Calculated properties

KLiO in P4/nmm, #129; PBEsol (remark: doubtful: two programs disagree under PBEsol); elastic constant C11: 94.48 GPa; elastic constant C12: 26.74 GPa
Mg2Sc6BO in Fm-3m, #225; HSE06; elastic constant C11: 62.94 GPa; elastic constant C12: 89.08 GPa; elastic constant C44: 68.78 GPa
ReFe2In in Fm-3m, #225; SevenNet-0 (machine-learned potential); elastic constant C11: 150.2 GPa; elastic constant C12: 138.5 GPa; elastic constant C44: -848.7 GPa
CuScTe2 in R3m; MACE-MPA-0 (machine-learned potential) (remark: doubtful: the cell is unstable against strain in DFT); elastic constant C11: 33.93 GPa; elastic constant C12: 16.30 GPa; elastic constant C13: -30.82 GPa; elastic constant C33: -66.68 GPa; elastic constant C44: 1.61 GPa
TiVSi in P4/nmm, #129; PBEsol (remark: doubtful: the cell is unstable against strain in DFT); elastic constant C11: 191.7 GPa; elastic constant C12: 212.6 GPa; elastic constant C13: 90.09 GPa; elastic constant C33: 371.5 GPa; elastic constant C44: 99.74 GPa
scandium orthoniobate in I41/a, #88; PBEsol (remark: doubtful: the cell is unstable against strain in DFT); elastic constant C11: 338.5 GPa; elastic constant C12: 137.2 GPa; elastic constant C13: 70.34 GPa; elastic constant C33: 247.3 GPa; elastic constant C44: 16.73 GPa
Ru2Co2PtNi in P4/mmm, #123; PBEsol (remark: doubtful: the cell is unstable against strain in DFT); elastic constant C11: 184.6 GPa; elastic constant C12: 356.1 GPa; elastic constant C13: 215.0 GPa; elastic constant C33: 365.5 GPa; elastic constant C44: 148.6 GPa
Fe4Pd5 in I4/mmm, #139; r²SCAN (remark: doubtful: the cell is unstable against strain in DFT); elastic constant C11: 182.5 GPa; elastic constant C12: 216.4 GPa; elastic constant C13: 150.8 GPa; elastic constant C33: 200.2 GPa; elastic constant C44: -29.60 GPa